Simulation summary

TASK predicts that Si on Hf's site near the interface of monoclinic HfO2(001) on amorphous SiO2 (1.3 Å into monoclinic HfO2 from interface 1, site bonded to 7 O) (remark: one site in one model; a metastable level in HSE06; involves a charge at which the stack's own anions bond to each other; the same calculation in HSE06 missed its lab check) has a trap level Et(+2/+1) above EV of monoclinic HfO2 of 0.46 eV.